Sn at a (11-22)[1-100] STGB in hcp Ru, 1.06 solute atoms per nm² | RPBE (remark: the same calculation in r2SCAN missed its lab check) | E_seg at the most stable site (reference: most stable site in bulk Ru, negative = bound): -0.53 eV
Ti diffusion along the coincidence interface of Ru(0001) with O-terminated α-quartz SiO2(0001), matched at 13:4 surface cells, rotated by 13.9°, SiO2 strained by -0.9% and -0.9% | RPBE (remark: the same calculation in r2SCAN missed its lab check; an idealized interface; may depend on the cell's width; metastable, as the host can rebuild around the defect) | segregation energy from the energetically most favorable site in bulk ruthenium (negative if exothermic): -2.80 eV
Zr diffusion along the Ru(0001)/Ti-terminated TiN(111) coincidence interface, matched at 16:13 surface cells, rotated by 13.9°, TiN strained by 0.3% and 0.3% | RPBE (remark: the same calculation in r2SCAN missed its lab check; an idealized interface) | segregation energy from the energetically most favorable site in bulk ruthenium (negative if exothermic): -0.29 eV
N diffusion along the coincidence interface of Ru(0001) with N-terminated wurtzite AlN(000-1), matched at 4:3 surface cells, rotated by 30°, AlN strained by 0.5% and 0.5% | RPBE (remark: the same calculation in r2SCAN missed its lab check; an idealized interface) | segregation energy from the energetically most favorable site in bulk ruthenium (negative if exothermic): -0.62 eV
C diffusion along the coincidence interface of Ru(0001) with two sheets of graphene, matched at 13:16 surface cells, rotated by 13.9°, graphene strained by -1% and -1% | rev-vdW-DF2 (remark: the same calculation in r2SCAN missed its lab check; an idealized interface) | segregation energy from the energetically most favorable site in bulk ruthenium (negative if exothermic): -0.22 eV